DFT results

- a-InGaZnO (In:Ga:Zn = 2:1:2), O atom (of a hydroxyl; neighbours Ga at 2.10 Å (which has 5 O), Zn at 2.14 Å (5 O), In at 2.19 Å (6 O); H at 0.971 Å; 0.97 Å from the defect) at interstitial H (charge -1; as a hydroxyl; nearest metals Ga at 2.3 Å, Ga at 2.5 Å, Ga at 2.6 Å, Zn at 2.6 Å and In at 2.6 Å): HSE06 on r²SCAN geometries (remark: such values missed their lab check; a learned potential made the glass; metals trap two of the electrons, and in HSE06 such forms are almost never as stable as charge +1; includes a lasting rearrangement of the glass) quadrupole coupling C_Q of ¹⁷O -5.94 MHz, field-gradient asymmetry η 0.53
- a-InGaZnO (In:Ga:Zn = 1:3:2), O atom (bonded to 1 In, 1 Ga and 1 Zn at 1.85 to 2.05 Å), non-defective cell, melt-quench realization 8: r²SCAN (remark: such values missed their lab check; a learned potential made the glass) quadrupole coupling C_Q of ¹⁷O 4.97 MHz, field-gradient asymmetry η 0.57
- a-In-Ga-O (cation ratio In:Ga = 1:2), O atom (bonded to 1 In and 3 Ga; 3.07 Å from the defect) at an O vacancy (charge 0; the missing O was bonded to 3 Ga; nearest metals Ga at 1.5 Å, Ga at 1.5 Å, Ga at 2.4 Å, Ga at 3.0 Å and Ga at 3.0 Å): HSE06 on r²SCAN geometries (remark: such values missed their lab check; a learned potential made the glass) quadrupole coupling C_Q of ¹⁷O 3.20 MHz
- amorphous In-Ga oxide (In:Ga = 1:5), O atom (bonded to 1 In and 2 Ga; 3.18 Å from the defect) at interstitial H (charge +1; as a hydroxyl; nearest metals Ga at 2.3 Å, In at 2.6 Å, Ga at 2.7 Å, In at 2.9 Å and In at 2.9 Å): r²SCAN (remark: such values missed their lab check; a learned potential made the glass) quadrupole coupling C_Q of ¹⁷O 5.36 MHz, field-gradient asymmetry η 0.45